Computed values

When the (11-20) face of Ga₂AsSb (#156) (6.3 Å film) is calculated with DFT (r2SCAN), the E_surf is 0.53 J/m^2.

We ran DFT (PBEsol) on the (100) surface of Ti5MoN6 (C2/m) (8.9 Å film) and found that its E_surf is 2.79 J/m^2.